DFT results

| crystal | system | method | remark | e²qQ/h (⁹¹Zr) [MHz] |
|---|---|---|---|---|
| m-ZrO<sub>2</sub> | S incorporated on the O sublattice (S<sub>O</sub>), charge -1, spin 1/2, on the O site with 3 Zr at a mean 2.09 Å, about C1 symmetry, nucleus: Zr with 6 O at 2.15 to 2.29 Å and 1 S at 2.42 Å, with the most spin | DD-PBE0 on HSE06 geometries | not checked against measurements | 21.9 |